Computed values

Formula & Case & Theory & Remark & Result \\
\hline
reaction Ni(CH2CHCH2)(Cp)* → Ni(CH2CHCH)(Cp)* + H* on Si-terminated NiSi2(111) precovered with 5.2 I per nm² & supercell area of 1.15 nm² & r2SCAN+rVV10//rev-vdW-DF2 & the same calculation in rev-vdW-DF2 missed its lab check on clean surfaces' barriers; the barrier may be too high, as the path starts above the reactants' lowest state; the barrier may be too low, as DFT didn't follow the whole path & E$_{a}$ from the adsorbed reactant 0.78 eV \\
the reaction Ru(C2H5)Cp(CO)2* → Ru(C2H5)Cp(CO)* + CO* on Ru(10-11) & - & r2SCAN+rVV10//rev-vdW-DF2 & the same calculation in rev-vdW-DF2 missed its lab check; the saddle is mainly another motion than the bond's breaking & E$_{a}$ from the adsorbed reactant 0.44 eV \\
Rh(PF$_{3}$)$_{2}$* → Rh(PF$_{3}$)* + PF$_{3}$* on MnP-type RhSi(011) (axes b < a < c), Si termination, 12.6 Si per nm² precoverage & supercell area of 1.58 nm² & rev-vdW-DF2 & this method missed its lab check on clean surfaces' barriers; the barrier may be too high, as the path starts above the reactants' lowest state; the search may have missed a lower arrangement of the layer & E$_{a}$ from the adsorbed reactant 0.60 eV; reverse reaction barrier with respect to separately adsorbed products 0.69 eV; transition-state energy relative to that on the clean surface, both referenced to the gas phase -0.60 eV \\
surface reaction CH$_{2}$C(O)CHC(O)O_ads → CHC(O)CHC(O)O_ads + H_ads on single-crystal Pt(111) & - & RPBE//rev-vdW-DF2 & - & E$_{a}$ from the adsorbed reactant 1.14 eV \\
Ni(CH$_{2}$CHCH$_{2}$)$_{2}$* → Ni(CH$_{2}$CHCH$_{2}$)(CH$_{2}$CCH$_{2}$)* + H* step on Ni-terminated δ-Ni$_{2}$Si(100), indexed with b < a < c, at an Si precoverage of 13.4 nm⁻² & supercell area of 1.05 nm² & RPBE//rev-vdW-DF2 & the surface itself rearranges; the barrier may be far too high, as the path may not begin at the reactant's lowest pose; DFT didn't follow the whole path & E$_{a}$ from the adsorbed reactant 2.07 eV \\
the reaction CH3CH2CH* → CH3CH2C* + H* on Al/Cu-terminated η2-CuAl(001) (axes b < c < a) & - & r2SCAN+rVV10//rev-vdW-DF2 & the same calculation in rev-vdW-DF2 missed its lab check & E$_{a}$ from the adsorbed reactant 1.48 eV \\
Ru(CO)$_{5}$* → Ru(CO)$_{4}$* + CO* on Al-terminated RuAl(100) with 3.1 CH$_{3}$CH(CH$_{2}$)CH$_{3}$ nm⁻² preadsorbed & supercell area of 1.61 nm² & r2SCAN+rVV10//rev-vdW-DF2 & the same calculation in rev-vdW-DF2 missed its lab check on clean surfaces' barriers & E$_{a}$ from the adsorbed reactant 0.97 eV; apparent activation energy relative to the gas-phase reactant -0.93 eV; transition-state energy relative to that on the clean surface, both referenced to the gas phase 0.88 eV \\
reaction AlH2(iPr-amd)* → AlH2* + iPr-amd* on Al-terminated Ni2Al3(10-11) & iPr-amd: N,N'-diisopropylacetamidinate & optB88-vdW//rev-vdW-DF2 & the same calculation in rev-vdW-DF2 missed its lab check & E$_{a}$ from the adsorbed reactant 1.14 eV; apparent activation energy relative to the gas-phase reactant -1.13 eV \\
N$_{2}$H$_{4}$(ad) → NH$_{2}$NH(ad) + H(ad) on Cp/Rh(111) (Cp precoverage 1.9 × 10¹⁴ cm⁻²) & supercell area of 1.57 nm² & r2SCAN+rVV10//rev-vdW-DF2 & the same calculation in rev-vdW-DF2 missed its lab check on clean surfaces' barriers; the slab's lower magnetic state isn't used & E$_{a}$ from the adsorbed reactant 0.81 eV; reverse reaction barrier with respect to separately adsorbed products 1.34 eV \\
elementary step SiClF$_{3}$* → SiF$_{3}$* + Cl* at the Co/Si-terminated (110) surface of CoSi$_{2}$ & - & rev-vdW-DF2 & this method missed its lab check & E$_{a}$ from the adsorbed reactant 0.55 eV; apparent activation energy relative to the gas-phase reactant 0.26 eV \\
elementary step N$_{2}$* → 2N* on Mo(321) in the presence of 12.6 NH* per nm² & supercell area of 1.11 nm² & RPBE//rev-vdW-DF2 & the barrier may be too high, as the path starts above the reactants' lowest state; the layer rearranges into a higher form than its reference, and a lower one may exist & E$_{a}$ from the adsorbed reactant 0.99 eV; reverse reaction barrier with respect to separately adsorbed products 2.74 eV; transition-state energy relative to that on the clean surface, both referenced to the gas phase 1.48 eV \\
the reaction CH3CH2I* → CH3CHI* + H* on Ir(111) precovered with 7.8 CO per nm² & 1.03 nm² cell & r2SCAN+rVV10//rev-vdW-DF2 & the same calculation in rev-vdW-DF2 missed its lab check on clean surfaces' barriers; the layer rearranges into a higher form than its reference, and a lower one may exist; the barrier may be too high, as the path starts above the reactants' lowest state & E$_{a}$ from the adsorbed reactant 1.49 eV \\
the reaction CCHCHCHC* → CHCHCHC* + C* on Mo/Si-terminated tetragonal MoSi2(110) & - & optB88-vdW//rev-vdW-DF2 & the same calculation in rev-vdW-DF2 missed its lab check & E$_{a}$ from the adsorbed reactant 1.12 eV \\
the reaction TiF4* → TiF3* + F* on Al-terminated Al3Ti(110) precovered with 3.6 CH3CH(CH2)CH3 per nm² & 1.4 nm² cell & RPBE//rev-vdW-DF2 & the saddle has no imaginary mode on a rigid slab; the layer rearranges into a higher form than its reference, and a lower one may exist; the reactant is unbound in this method, so this means little & E$_{a}$ from the adsorbed reactant 0.98 eV \\
CH$_{3}$C(CH$_{2}$)CH$_{2}$* → CH$_{3}$C(CH)CH$_{2}$* + H*, Al/Cu-terminated θ-CuAl$_{2}$(101) & - & r2SCAN+rVV10//rev-vdW-DF2 & the same calculation in rev-vdW-DF2 missed its lab check; the surface itself rearranges & E$_{a}$ from the adsorbed reactant 1.08 eV \\
reaction Hf(MeCp)2(NH)* → Hf(MeCp)2N* + H* on Hf/N-terminated HfN(100) & - & RPBE//rev-vdW-DF2 & an adsorbate's ring lies on the surface, and has nearly left its metal & E$_{a}$ from the adsorbed reactant 1.81 eV \\